Calculated properties

the (2-1-13) VCr2MnTe6 surface (R-3) was studied in DFT (r2SCAN), where its surface formation energy equals 0.5 J m-2.
BaCN2 (I4/mcm) was studied in diffusion Monte Carlo on cohesion (with LDA's fixed nodes, against r²SCAN), where its change in cohesive energy on going from DFT to diffusion QMC equals -0.06 eV atom⁻¹.
Within DFT (r2SCAN), In2CuCo3Ti2 (Pn-3m) is found to have an E_form of -0.2 eV atom⁻¹.
AlMn4MgB4 (Pmmm) was studied in DFT (r2SCAN), where its magnetic moment equals 0.0 μ_B/atom.
Within PBEsol+DMFT at 600 K with a fixed double counting, paramagnetic, VPd6Te2 (I4mm) (double counting: fixed, bands: pbesol, kelvin: 600) is found to have a DMFT gap in the paramagnetic phase of 0.0 eV, a m*/m_band (DMFT) of 2.40, a DMFT-calculated electronic heat capacity coefficient per f.u. of 49.6 mJ/(mol K²), a max. long-lived local moment mz (DMFT, PM phase) of 1.80 μB and a largest single-axis instantaneous local moment from dynamical mean-field theory of 2.46 μB.
tetragonal TiZn2O4 was studied in hybrid DFT (HSE06), where its computed energy band gap equals 4.2 eV. Experimentally, TiZn2O4 (cubic inverse spinel, Fd-3m) has an optical gap of 3.44 eV (direct Tauc plot, phase assigned within multiphase powder, diffuse reflectance Tauc plot).
SnRhFeTi (F-43m) (double counting: fixed, bands: r2scan, kelvin: 600) was studied in r²SCAN+DMFT at 600 K with a fixed double counting, paramagnetic, where its DMFT gap in the paramagnetic phase equals 0.0 eV, its max. long-lived local moment mz (DMFT, PM phase) equals 1.22 μB and its largest single-axis instantaneous local moment from dynamical mean-field theory equals 1.96 μB.
Within DFT (r2SCAN), Nb2RuO6 (P321) is found to have a density of 6.38 g/cm^3, a formation energy ΔEcp relative to the most competing phases of 22 meV/atom and a cohesive energy per atom of 6.45 eV atom⁻¹.
Pt3Ni2La (P6/mmm) was studied in DFT (r2SCAN), where its computed energy band gap equals 0.0 eV.
Within hybrid DFT (HSE06), Rh(NO2)3 (R-3) is found to have a computed energy band gap of 3.6 eV.
WAl6O12 (R32) was studied in hybrid DFT (HSE06), where its cell volume per atom equals 9 A^3/atom.
Within r²SCAN+rVV10, Sn3CaTe4 (Pm-3m) is found to have a shear modulus G of 28 GPa and a Young's modulus of elasticity of 69 GPa.